Simulation summary

formula	system	method	Wiberg bond order from Rh to the ligand's ring N	Wiberg bond order from Rh to hydroxide	lowest Wiberg bond order from Rh to water	highest Wiberg bond order from Rh to water
[Rh(C2H3N3)(OH)(H2O)4]²⁺(aq)	octahedral, singlet, ligand bound by 1 ring N, protonated at ring N; ligand, in any protonation state: 1,2,4-triazole	ωB97M-V/SMD//B3LYP-D4 with no outer waters	0.49	0.61	0.24	0.36